Simulation summary

## Pd3Pt3Ga2 in No. 69
WC results
remark: doubtful: it includes the strain energy of another functional's geometry
energy of mixing from Pt3Ga and Pd3Ga in the Pm-3m structure: -3.973 meV/atom